Calculated properties

binary-encounter-Bethe (BEB) theory on G0W0 levels//ωB97X-D3(BJ) predicts that gaseous SnCl3(NSi2H6) (name: trichloro(disilylamido)tin) (remark: not checked against measurements) has an electron energy at the ionization cross section maximum of 66 eV.

binary-encounter-Bethe (BEB) theory on G0W0 levels//ωB97X-D3(BJ) gives gaseous ZnHMe (name: hydrido(methyl)zinc) (remark: not checked against measurements) an electron energy at the ionization cross section maximum of 79 eV.

binary-encounter-Bethe (BEB) theory on G0W0 levels//ωB97X-D3(BJ) predicts that gaseous Me2NNH2 (name: 1,1-dimethylhydrazine) (remark: not checked against measurements) has an electron energy at the ionization cross section maximum of 76 eV.

binary-encounter-Bethe (BEB) theory on G0W0 levels//ωB97X-D3(BJ) gives gaseous In(EtCp)Me (name: (ethylcyclopentadienyl)(methyl)indium) (remark: not checked against measurements) an electron energy at the ionization cross section maximum of 70 eV.

binary-encounter-Bethe (BEB) theory on G0W0 levels//ωB97X-D3(BJ) predicts that gaseous Zn(O2CH) (name: (formato)zinc) (remark: not checked against measurements) has an electron energy at the ionization cross section maximum of 98 eV.

binary-encounter-Bethe (BEB) theory on G0W0 levels//ωB97X-D3(BJ) predicts that gaseous SnCl(NMe2)2 (name: chlorobis(dimethylamido)tin) (remark: not checked against measurements) has an electron energy at the ionization cross section maximum of 69 eV.

binary-encounter-Bethe (BEB) theory on G0W0 levels//ωB97X-D3(BJ) predicts that gaseous InEtCl (name: chloro(ethyl)indium) (remark: not checked against measurements) has an electron energy at the ionization cross section maximum of 70 eV.

binary-encounter-Bethe (BEB) theory on G0W0 levels//ωB97X-D3(BJ) predicts that gaseous P(NCO)3 (name: tris(isocyanato)phosphine) (remark: not checked against measurements) has an electron energy at the ionization cross section maximum of 89 eV.

binary-encounter-Bethe (BEB) theory on G0W0 levels//ωB97X-D3(BJ) predicts that gaseous Sb4 (name: tetraantimony) (remark: not checked against measurements) has an electron energy at the ionization cross section maximum of 44 eV.

binary-encounter-Bethe (BEB) theory on G0W0 levels//ωB97X-D3(BJ) predicts that gaseous BFI2 (name: fluorodiiodoborane) (remark: not checked against measurements) has an electron energy at the ionization cross section maximum of 61 eV.

binary-encounter-Bethe (BEB) theory on G0W0 levels//ωB97X-D3(BJ) gives gaseous AlH2(nBu) (name: butyldihydridoaluminium) (remark: not checked against measurements) an electron energy at the ionization cross section maximum of 67 eV.

binary-encounter-Bethe (BEB) theory on G0W0 levels//ωB97X-D3(BJ) predicts that gaseous InH2(NH3) (name: amminedihydridoindium) (remark: not checked against measurements) has an electron energy at the ionization cross section maximum of 67 eV.

binary-encounter-Bethe (BEB) theory on G0W0 levels//ωB97X-D3(BJ) predicts that gaseous Mg(NH2)(NEt2) (name: amido(diethylamido)magnesium) (remark: not checked against measurements) has an electron energy at the ionization cross section maximum of 70 eV.

binary-encounter-Bethe (BEB) theory on G0W0 levels//ωB97X-D3(BJ) predicts that gaseous AlH(SiMe3) (name: hydrido(trimethylsilyl)aluminium) (remark: not checked against measurements) has an electron energy at the ionization cross section maximum of 60 eV.

binary-encounter-Bethe (BEB) theory on G0W0 levels//ωB97X-D3(BJ) predicts that gaseous CF3OO (name: trifluoromethylperoxyl radical) (remark: not checked against measurements) has an electron energy at the ionization cross section maximum of 117 eV.

binary-encounter-Bethe (BEB) theory on G0W0 levels//ωB97X-D3(BJ) predicts that gaseous AsMe2(NEt2) (name: (diethylamino)dimethylarsine) (remark: not checked against measurements) has an electron energy at the ionization cross section maximum of 70 eV.